Computed values

With PET-OMAD-S (machine-learned potential), we obtain for SrCa$_2$S$_3$ [P$\bar{3}$m1] a Hill shear modulus of 36.98 GPa, a Hill Young's modulus E$_H$ of 91.07 GPa, an elastic stiffness coefficient c$_{11}$ of 102.0 GPa, an elastic stiffness coefficient c$_{12}$ of 29.69 GPa, an elastic stiffness coefficient c$_{13}$ of 37.10 GPa and an elastic stiffness coefficient c$_{33}$ of 97.09 GPa.

Calculations on Cd$_3$MnSe$_4$ [R3m] with PBEsol (remark: not the ground state) yield an elastic stiffness coefficient c$_{44}$ of 12.76 GPa, a maximum atom-resolved spin moment of 4.315 Bohr magnetons, a Poisson's ratio (Voigt–Reuss–Hill average) of 0.374, a speed of sound (longitudinal, polycrystalline) of 3.648 km/s, a polycrystalline transverse sound velocity of 1.635 km/s and a θ$_D$ from the mean sound velocity of 182.8 K.

Calculations on B19 MoRh [Pmma] with r²SCAN+D3(BJ)-ATM yield a volume of 14.4 A^3/atom.

Calculations on CuTl$_3$Sb$_2$Te$_2$ [P$\bar{4}$m2] with r²SCAN+SOC yield a density of electronic states g(E) within roughly 0.2 eV on either side of the Fermi level of 0.115 states/eV per atom.

With Stillinger-Weber (force field), we obtain for Cd3Hg2S5 [R3m] (-2% uniaxial strain along [0001]) (remark: without LO-TO splitting) an ω$_{max}$(Γ) of 381 cm^-1.

With HSE06, we obtain for SnO [Pmn21] a calculated lowest direct bandgap of 2.764 eV. Experiment gives SnO (P4/nmm) a smallest direct gap of 2.27 eV.

With r2SCAN, we obtain for Ca2SnO4 [Pbam] an ε$_s$ of 11.7.

With PBEsol, we obtain for LaZn$_2$HgSi [Fmm2] a calculated band gap of 0.00 eV.